First-principles data

We ran r²SCAN on Mg2ZnMoO6 (R3) (remark: signs depend on the cell's orientation) and found that its piezoelectric matrix element d11 (strain-charge form) is -4.7 pC/N, its piezoelectric matrix element d14 (strain-charge form) is 17.1 pC/N, its piezoelectric matrix element d15 (strain-charge form) is -22.3 pC/N, its piezoelectric matrix element d22 (strain-charge form) is -3.4 pC/N, its piezoelectric matrix element d31 (strain-charge form) is -3.4 pC/N and its piezoelectric matrix element d33 (strain-charge form) is -21.7 pC/N.

We ran r²SCAN on ordered FeSe1.5S0.5 (Pm) (remark: signs depend on the cell's orientation) and found that its piezoelectric matrix element d11 (strain-charge form) is -0.1 pC/N, its piezoelectric matrix element d12 (strain-charge form) is 0.7 pC/N, its piezoelectric matrix element d13 (strain-charge form) is 0.1 pC/N, its piezoelectric matrix element d15 (strain-charge form) is 0.5 pC/N, its piezoelectric matrix element d24 (strain-charge form) is 0.5 pC/N and its piezoelectric matrix element d26 (strain-charge form) is 0.3 pC/N.

We ran r²SCAN on Cs2Al2As2O7 (Imm2) (remark: signs depend on the cell's orientation) and found that its piezoelectric matrix element d15 (strain-charge form) is -9.2 pC/N, its piezoelectric matrix element d24 (strain-charge form) is -9.1 pC/N, its piezoelectric matrix element d31 (strain-charge form) is -4.6 pC/N, its piezoelectric matrix element d32 (strain-charge form) is -10.8 pC/N and its piezoelectric matrix element d33 (strain-charge form) is 14.9 pC/N.

We ran r²SCAN on LiMgAs (F-43m) (remark: signs depend on the cell's orientation) and found that its piezoelectric matrix element d14 (strain-charge form) is -2.1 pC/N.

We ran r²SCAN+U and HSE06 on MgCrP2O7 (C2) (remark: signs depend on the cell's orientation) and found that its piezoelectric matrix element d34 (strain-charge form) is 10.2 pC/N and its piezoelectric matrix element d36 (strain-charge form) is -6.4 pC/N.

When calcium monophosphide (CaP) (P-62m) is calculated with r²SCAN (remark: signs depend on the cell's orientation), the piezoelectric matrix element d11 (strain-charge form) is -1.4 pC/N.

We ran r²SCAN on irarsite (IrAsS) (P213) (remark: signs depend on the cell's orientation) and found that its piezoelectric matrix element d14 (strain-charge form) is -0.8 pC/N.

We ran r²SCAN on MgBeSi2As4 (I-4) (remark: signs depend on the cell's orientation) and found that its piezoelectric matrix element d14 (strain-charge form) is 0.3 pC/N, its piezoelectric matrix element d15 (strain-charge form) is 0.8 pC/N, its piezoelectric matrix element d31 (strain-charge form) is 0.0 pC/N and its piezoelectric matrix element d36 (strain-charge form) is 0.9 pC/N.

When Mg2MnMoO6 (P1) is calculated with r²SCAN+U and HSE06 (remark: signs depend on the cell's orientation), the piezoelectric matrix element d31 (strain-charge form) is -0.6 pC/N, the piezoelectric matrix element d32 (strain-charge form) is -0.9 pC/N, the piezoelectric matrix element d33 (strain-charge form) is 3.1 pC/N, the piezoelectric matrix element d34 (strain-charge form) is -2.7 pC/N, the piezoelectric matrix element d35 (strain-charge form) is 0.4 pC/N and the piezoelectric matrix element d36 (strain-charge form) is 0.4 pC/N.

When CuGeON (Pmc21) is calculated with r²SCAN (remark: signs depend on the cell's orientation), the piezoelectric matrix element d15 (strain-charge form) is 1.0 pC/N, the piezoelectric matrix element d24 (strain-charge form) is -2.2 pC/N, the piezoelectric matrix element d31 (strain-charge form) is 0.2 pC/N, the piezoelectric matrix element d32 (strain-charge form) is -3.0 pC/N and the piezoelectric matrix element d33 (strain-charge form) is 7.8 pC/N.

When SrCaMgSi2O7 (P21) is calculated with r²SCAN (remark: signs depend on the cell's orientation), the piezoelectric matrix element d34 (strain-charge form) is -1.7 pC/N and the piezoelectric matrix element d36 (strain-charge form) is 6.0 pC/N.

We ran r²SCAN on low-temperature argyrodite Li6PS5I (remark: signs depend on the cell's orientation) and found that its piezoelectric matrix element d31 (strain-charge form) is 2.1 pC/N, its piezoelectric matrix element d32 (strain-charge form) is 5.5 pC/N, its piezoelectric matrix element d33 (strain-charge form) is -8.3 pC/N and its piezoelectric matrix element d35 (strain-charge form) is -5.5 pC/N.

When tetragonal TmAgTe2 is calculated with r²SCAN+rVV10 and r²SCAN (remark: signs depend on the cell's orientation), the piezoelectric matrix element d14 (strain-charge form) is -3.4 pC/N and the piezoelectric matrix element d36 (strain-charge form) is -13.2 pC/N.

When ordered Ga0.125Al0.875N (Cm) is calculated with r²SCAN (remark: signs depend on the cell's orientation), the piezoelectric matrix element d31 (strain-charge form) is 0.0 pC/N, the piezoelectric matrix element d32 (strain-charge form) is 0.0 pC/N, the piezoelectric matrix element d33 (strain-charge form) is 0.0 pC/N and the piezoelectric matrix element d35 (strain-charge form) is 2.6 pC/N.

We ran r²SCAN+rVV10 and r²SCAN on BaAg2SnSe3S (P1) (remark: signs depend on the cell's orientation) and found that its piezoelectric matrix element d21 (strain-charge form) is 0.7 pC/N, its piezoelectric matrix element d22 (strain-charge form) is 2.3 pC/N, its piezoelectric matrix element d23 (strain-charge form) is -1.5 pC/N, its piezoelectric matrix element d24 (strain-charge form) is -1.4 pC/N, its piezoelectric matrix element d25 (strain-charge form) is 3.0 pC/N and its piezoelectric matrix element d26 (strain-charge form) is -6.0 pC/N.

We ran r²SCAN on ordered Cd0.5Zn0.5O (Pmn21) (remark: signs depend on the cell's orientation) and found that its piezoelectric matrix element d15 (strain-charge form) is 24.1 pC/N, its piezoelectric matrix element d24 (strain-charge form) is -19.4 pC/N, its piezoelectric matrix element d31 (strain-charge form) is 5.5 pC/N, its piezoelectric matrix element d32 (strain-charge form) is -14.7 pC/N and its piezoelectric matrix element d33 (strain-charge form) is 11.6 pC/N.